First-principles data

crystal	space group	case	method	remark	B0 [GPa]	expt.
AgGaSSe	Pmm2	(1,1) superlattice	r²SCAN	-	63	-
fluorite ceria	-	-	HSE	-	209	bulk modulus 230 GPa (cerianite, powder, isothermal, K' assumed 4, diamond anvil cell XRD)
As₂BiSbSc₄	R-3m	(1,1) superlattice	PET-OMat-S (machine-learned potential)	-	71	-
AgIn₃La	I4mm	-	PET-OMAD-S (machine-learned potential)	-	62	-
ordered Zr₄CuAs₀.₅P₀.₅	P4/m	(2,2) superlattice	PET-OMat-S (machine-learned potential)	-	113	-
BPdPt	P2/m	(2,2) superlattice	MACE-MPA-0 (machine-learned potential)	doubtful: it relaxed to a cell whose proportions differ from the given one's by over 8%	200	-
ordered ZrVGe₀.₅Si₀.₅	P4mm	-	SevenNet-0 (machine-learned potential)	-	163	-
ordered CuCNSe₀.₅S₀.₅	Pm	(1,1) superlattice	PET-OMAD-S (machine-learned potential)	-	49	-
Ta6FeRu	Amm2	1 + 1 superlattice	GGA-PBEsol	-	234	-
ordered CaPbAs₀.₅P₀.₅	P4mm	-	GGA-PBEsol	-	43	-
AsPSbY₃	P4/mmm	(1,1) superlattice	PET-OMAD-S (machine-learned potential)	-	75	-
Li₄ReS₆W	R32	(2,2) superlattice	PET-OMat-S (machine-learned potential)	-	83	-
Ba₃GeO	Pm-3m	-	SevenNet-l3i5 (machine-learned potential)	-	38	-
Co2NiPdSi4	P1	1 + 1 superlattice	PET-OMat-S (machine-learned potential)	-	191	-
CoOs₃Sc₂	R-3m	-	MACE-MPA-0 (machine-learned potential)	-	220	-
AgMoNbRu₄Ti	P4mm	(2,2) superlattice	PET-MAD-S 1.6 (machine-learned potential)	-	198	-